formula, symmetry, method, result
Sc5TiAu6, Immm, r2SCAN, volume 19.1 Å³/atom
YNiPuO6, P-31c, r²SCAN+U, ⟨q_Bader⟩(Y) 2.33 e; ⟨q_Bader⟩(Ni) 1.35 e; ⟨q_Bader⟩(Pu) 2.76 e; ⟨q_Bader⟩(O) -1.07 e
Li2 Mg1 Pb1, Fm-3m, r2SCAN, C11 41.8 GPa; C12 28.3 GPa; C44 43.9 GPa
Ca1 Sb1 Sn1, Cmcm, r²SCAN+rVV10, n(Sn 5s) per atom summed over filled states 1.6; centre of gravity of the occupied Sn 5s states with respect to the Fermi energy -6.87 eV; n(Sn 5p) per atom summed over filled states 2.8; centre of gravity of the occupied Sn 5p states with respect to the Fermi energy -2.46 eV; n(Sb 5s) per atom summed over filled states 1.8; centre of gravity of the occupied Sb 5s states with respect to the Fermi energy -9.26 eV
In2 O6 Rb3 Tl1, C2/m, r2SCAN, zz component of the Tl electric-field-gradient tensor in its principal axis system 15.1 ×10²¹ V/m²; asymmetry parameter of the electric field gradient at Tl 0.04; zz component of the In electric-field-gradient tensor in its principal axis system 5.98 ×10²¹ V/m²; asymmetry parameter of the electric field gradient at In 0.01; In quadrupolar coupling constant CQ (absolute value) 112 MHz; In NQR frequency ν_NQR (highest line) 18.6 MHz
NaGaCl3, P21/c, r²SCAN+rVV10, effective electron mass in the a direction 1.9 mₑ; electron effective mass me* along the b direction 2.6 mₑ; effective electron mass along c* 15 mₑ
Ba3 Ca1 O6 Rh1, R-3c, HSE06, calculated bandgap energy 1.52 eV
Ba1 Ge2 Mg6, P4/mmm, r2SCAN, interband ε2 at 3 eV 10; interband ε2 at 5 eV 2.6